[HSE06 hybrid DFT] silicon dangling bond back-bonded to three carbon atoms near the interface of SiO2 with the (11-20) face of 4H-SiC, interface 1, 0.8 Å inside the 4H-SiC (remark: one site in one model; this method failed its lab check): ε(+1/0) − E_VBM, 4H-SiC = 1.57 eV, ε(0/-1) − E_VBM, 4H-SiC = 2.82 eV